| compound | space group | case | functional | remark | result |
|---|---|---|---|---|---|
| gaseous CoS | - | name: cobalt monosulfide | r2SCAN-D4//ωB97X-D3(BJ) | not checked against measurements | vertical ionisation energy (VIE) 8.34 eV; first adiabatic ionization energy 8.35 eV; vertical first electron affinity 1.61 eV |
| hcp Ru(0001) / hcp Ru(0001) interface with 7 Si atoms per nm² inserted | - | lower layer first, close-packed rows parallel | DFT (r2SCAN) | an idealized interface; a lower structure may exist | net areal charge of the Si from Bader (QTAIM) partitioning 2.8 e/nm² |
| amorphous phase of InGaZnO4 (3 K/ps quench) | - | O atom (of a hydroxyl; neighbours In at 2.19 Å (which has 6 O), In at 2.21 Å (6 O), In at 2.26 Å (6 O); H at 1.021 Å; 1.02 Å from the defect) at interstitial H (charge +1; as a hydroxyl; nearest metals Ga at 2.5 Å, Ga at 2.6 Å, In at 2.6 Å, In at 2.7 Å and In at 2.7 Å), broadening width 1 eV, energies corrected to reproduce the experimental peak in ZnO | r2SCAN with half a core hole | such values missed their lab check; a learned potential made the glass | oxygen K-edge XAS onset (0.25 Mb cross-section threshold) 532.64 eV; absorption-weighted mean photon energy ⟨E⟩ at the O K edge from 528 to 548 eV 540.19 eV; O K-edge XANES peak energy (peak 1 of 4) 534.4 eV; energy of the 2nd of 4 maxima in the oxygen K-edge X-ray absorption spectrum 538.8 eV; O K-edge absorption peak energy (3rd of 4 peaks) 542.0 eV; E_peak (O K-edge XAS, peak 4 of 4) 546.7 eV |
| the gas-phase dissociative electron attachment e⁻ + NiO → Ni + O⁻ | - | - | B2GP-PLYP-D3(BJ)//ωB97X-D3(BJ) | not checked against measurements; the double hybrid and the other functionals disagree; spin-contaminated | thermochemical onset at 0 K 1.29 eV |
| amorphous HfO2 with 6.7 OH per 100 Å² of surface | - | reaction C3H9OSi* + H* → C3H10OSi at a full inhibitor layer of (dimethylamino)trimethylsilane (bound by SiMe3(NMe2) + H* → SiC3H9* + C2H7N; 2.5 per nm²), surface cell area 1.19 nm² | transition-state theory on ωB97M-V//r2SCAN+rVV10 | r2SCAN+rVV10 missed its lab check on layers' densities and losses; one patch of a glass that a learned potential made | Arrhenius Ea,fwd at 250 °C 0.78 eV; log10 of the forward rate coefficient in s⁻¹ at 250 °C 4.9; log10 of the reverse rate constant in s⁻¹ at 250 °C 12.9; −kB d ln k_des/d(1/T) of the gaseous product at 250 °C 1.45 eV; log10(k_des/s⁻¹) of the gaseous product at 250 °C 4.4 |
| wurtzite AlN | P63mc | O on N's site next to Y on Al's site, in its lowest form at each charge | DD-r2SCAN | not checked against measurements | transition level (+/−) above Ev 5.64 eV; dε(+1/-1)/dP, referenced to the VBM 22 meV/GPa; pressure coefficient of EC − ε(+1/-1) 22 meV/GPa |
| Σ33 symmetric tilt boundary with boundary plane (441) and tilt axis [1-10] in CsCl-structured RhAl | - | - | DFT-PBEsol | not checked against measurements | grain boundary energy 1.581 J m⁻² |
| two-atom system of uncharged B and Xe in free space | - | lowest-lying state found, central collision (b = 0), energy in the centre-of-mass frame | scalar-relativistic CCSD(T) | not checked against measurements; less sure, as one determinant describes the pair poorly | r_min at 300 eV 0.639 Å |
| gas-phase reaction Al(Me-amd)(CH3)2 → Al(CH3)3 + CH3NCNCH3 | - | Me-amd: N,N'-dimethylacetamidinate | optB88-vdW//PBE0-D3(BJ) | not checked against measurements | enthalpy change for the reaction at 298 K 250.3 kJ mol⁻¹ |
| hydroxylated m-ZrO2(-111), bridging OH coverage 4.5 nm⁻² | - | reaction HfCp(OMe)3 → Hf(C5H5)(OMe)2* + OMe* (with one of the surface's OH pulled off it and onto the Hf; HfCp(OMe)3 = (cyclopentadienyl)trimethoxohafnium), surface cell area 1.33 nm² | rev-vdW-DF2//r2SCAN+rVV10 | r2SCAN+rVV10 missed its lab check on barriers | ΔE‡ relative to the separated reactants -1.82 eV |
| Al in place of one Mo atom 1.4 Å below the Mo(100) surface | - | - | BEEF-vdW on rescaled rev-vdW-DF2 geometries | the same calculation in rev-vdW-DF2 missed its lab check on pure metals | substitutional formation energy E_form (Al supplied by solid aluminum, Mo removed to solid molybdenum) 0.16 eV; segregation energy ΔE_seg referenced to a like site 4.6 Å beneath the surface (negative values favour this site) 0.32 eV |
| HCl-adsorbed β-Ga2O3(010) (rearranged, initially clean, 7.3 molecules/nm²) | - | 1.37 nm² supercell | HSE06//r2SCAN+rVV10 | a rebuilt layer, which a real surface needn't reach | energy of the highest occupied electronic state in the slab's upper half, with the vacuum level at zero -8.90 eV; LUMO level of the upper half of the slab relative to vacuum -3.91 eV |
| gaseous Ni(CO)3(NCMe)⁺ | - | doublet, cation of: (acetonitrile)tricarbonylnickel | ωB97X-D3(BJ) | - | Hirshfeld partial charge on nickel 0.15 e; Hirshfeld partial charge on each coordinated CO 0.18 e; Hirshfeld charge on the acetonitrile ligand 0.29 e; net Hirshfeld spin population at the Ni site 0.92; Hirshfeld spin per CO 0.01; Hirshfeld spin population on the acetonitrile ligand 0.03 |
| the gas-phase reaction Hf(CH3)2Cp2 + SiF(OH)(OSiH3)2 → Hf(OSiF(OSiH3)2)(CH3)Cp2 + CH4 | - | second reactant: a molecular model of a silanol beside a fluoride; surface modeled: silica | PBE0-D3(BJ)//ωB97X-D3(BJ) | not checked against measurements | singlet TS enthalpy relative to isolated reactants (T = 298 K) -2.1 kJ mol⁻¹ |
| intact Si–O bond close to the interface between amorphous SiO2 and the amorphous InGaZnO4 beneath it (model 2) | - | 2.1 Å into the amorphous SiO2 from interface 1, total charge 0, reaction: Si-O + H2 → Si-H + H-O | RPBE + transition-state theory with a kT/h prefactor | one path at one site in one model; may include a change elsewhere in the stack; not checked against measurements | log10(k_rev/s⁻¹) with zero-point energy correction at 125 °C 1.9; log10(k_rev/s⁻¹) with zero-point energy correction at 400 °C 6.6 |
| aqueous-phase [Pd(NH3)3(OH)]+ | - | square-planar configuration, multiplicity 1 | B3LYP-D4/C-PCM with no outer waters | - | shortest bond length from Pd to ammonia 2.064 Å; longest bond length from Pd to ammonia 2.076 Å; length of the Pd–O(H) bond 2.006 Å |
| gaseous MoBr4 | - | 10 Pa in N2 diluent (100 Pa) | unimolecular rate theory on ωB97M-V//PBE0-D3(BJ) | this method missed its lab check on main-group rates | log10 of the upper limit to the total single-step unimolecular decomposition rate in s⁻¹ at 100 °C -19.0; log10 of the upper limit to the total single-step unimolecular decomposition rate in s⁻¹ at 200 °C -12.1; log10 of the upper limit to the total single-step unimolecular decomposition rate in s⁻¹ at 300 °C -7.7; log10 of the upper limit to the total single-step unimolecular decomposition rate in s⁻¹ at 400 °C -4.7; temperature where the upper bound to the summed rate of one-step unimolecular decomposition pathways equals 0.01 s⁻¹ 535 °C |
| gas-phase reaction Ca(OEt)2 → Ca(OEt) + OEt | - | - | a collision-limit estimate on ωB97M-V//PBE0-D3(BJ) | not checked against measurements | maximum possible log10 k∞ at 200 °C, k∞ in s⁻¹ -26.0; maximum possible log10 k∞ at 300 °C, k∞ in s⁻¹ -18.2; maximum possible log10 k∞ at 400 °C, k∞ in s⁻¹ -12.8 |
| interstitial hydrogen near the SiO2/Si(110) heterointerface | - | bonded to 2 Si (charge +1) or 1 Si (charge -1), 0.1 Å into Si from interface 2 | DFT (r2SCAN) | one site in one model; a metastable level in HSE06; its depth differs with its charge; the same calculation in HSE06 missed its lab check | energy of the +1/0 charge transition level above the valence-band maximum of silicon 0.64 eV |
| amorphous oxide of Ga and Zn in the atomic ratio 5:1 | - | Ga atom (neighbours O at 1.89, 1.91, 1.92, 1.93 and 2.13 Å; nearest metal Zn at 2.78 Å; 4.65 Å from the defect) at an O vacancy (charge +1; the missing O was bonded to 3 Ga; nearest metals Ga at 1.8 Å, Ga at 2.0 Å, Ga at 2.3 Å, Ga at 3.2 Å and Ga at 3.7 Å) | LAK on r2SCAN geometries | not checked against measurements; a learned potential made the glass; the isotropic part lacks core polarization; this form is never the stable one in HSE06 | isotropic average Tr(A)/3 of the ⁶⁹Ga hyperfine tensor 57.9 MHz; smallest-magnitude principal value of the ⁶⁹Ga hyperfine tensor 55.0 MHz; ⁶⁹Ga hyperfine principal value (intermediate in magnitude) 55.2 MHz; principal value of A(⁶⁹Ga) with the largest magnitude 63.7 MHz |
| gas-phase dissociative electron attachment e⁻ + AlMe(OtBu) → AlMe + OtBu⁻ | - | - | PBE0-D3(BJ)//ωB97X-D3(BJ) | not checked against measurements | thermochemical onset at 0 K 1.76 eV |
| reaction [Hg(H2O)6]²⁺ + C3H3N2⁻ ⇌ [Hg(C3H4N2)(OH)(H2O)2]⁺ + 3 H2O in aqueous solution | - | ligand, in any protonation state: pyrazole | PBE0-D3(BJ)/SMD//B3LYP-D4 with 12 explicit outer waters | the same calculation in ωB97M-V/SMD missed its lab check; the method's mean absolute error on like measurements is 2.2 log units; a structure keeps a stray imaginary mode | log10 K_assoc at T = 25 °C 17.0 |
| solid Ga(C8H20N3)Cl2 (C8H20N3 has SMILES CN(C)CC[N-]CCN(C)C) | - | disordered molecular crystal modeled as ordered, space group P21/c, 4 formula units in the primitive cell | rev-vdW-DF2 | this method missed its lab check on differences between like compounds; this functional's sublimation energies depend on the pseudopotentials | static sublimation energy without vibrational contributions 104.8 kJ mol⁻¹; ΔH_sub(298 K) estimated as ΔE_static − 2RT 99.9 kJ mol⁻¹; rigid-molecule static sublimation energy (in-crystal molecular geometry) 108.9 kJ mol⁻¹; energy change upon gas-phase geometry optimization of a molecule extracted from the crystal -4.1 kJ mol⁻¹ |
| tetragonal P42/nmc HfO2 co-doped with Al on 6.25% of cation sites and F on 3.12% of anion sites | - | unstressed, disorder represented by a single Hf30Al2O62F2 quasirandom cell | r2SCAN+rVV10 | the cell is held, and may deform if free | effective phonon frequency of the polar modes 159 cm⁻¹ |